Calculated properties

Task: estimate the DFT (PBEsol) result for the band of the O-H stretch of weakly hydrogen-bonded OH bonded to Si (one mode per cell) at the reacting site before the step O-MoCl4* + SiH4 → O-MoHCl3* + SiH3Cl (earlier: MoCl5 binds at O-H and loses Cl as HCl) on α-cristobalite SiO₂(101) surface with 4.9 single silanol groups per nm² (1.6 nm² supercell) (remark: such values missed their lab check in r2SCAN+rVV10).
Answer: harmonic vibrational wavenumber ν̃ 3479 1/cm

Task: estimate the DFT (PBEsol) result for the band of the Si-N stretch of NH2 bonded to Si (4 modes per cell) on Si(100)-(2×1) with 0.5 ML NH₂ and 0.5 ML H (one of each on every dimer, NH₂ all on one side of the row) (1.2 nm² supercell).
Answer: ω_harm (intensity-weighted mean) 801 1/cm

Task: estimate the DFT (PBEsol) result for the band of the wag of CH2 bonded to C and N (mixed with the umbrella of CH3 bonded to C; 2 modes per cell) at the reacting site before the step N-Hf(NH2)(NEtMe)2* + NH3 → N-Hf(NH2)2(NEtMe)* + HNEtMe (earlier: Hf(NEtMe)4 binds at N-H and loses NEtMe as HNEtMe, then NH3 replaces the grafted group's NEtMe with NH2, releasing HNEtMe) on (0001) surface of β-Si₃N₄ bearing 6.0 NH₂ and 6.0 NH per square nanometer (1.5 nm² supercell) (remark: such values missed their lab check in r2SCAN+rVV10).
Answer: ω_harm (intensity-weighted mean) 1330 1/cm